HSE06 on r2SCAN geometries predicts that an O atom (bonded to 1 In, 1 Ga and 2 Zn; 2.61 Å from the defect) at an O vacancy (charge +2; the missing O was bonded to 1 In, 1 Ga and 2 Zn; nearest metals Zn at 2.0 Å, Ga at 2.1 Å, Zn at 2.1 Å, In at 2.9 Å and Zn at 3.1 Å) in underdense amorphous InGaZnO$_{4}$ of density 4.75 g/cm³ (remark: such values missed their lab check; a learned potential made the glass) has a ¹⁷O quadrupolar coupling constant C_Q of 2.99 MHz.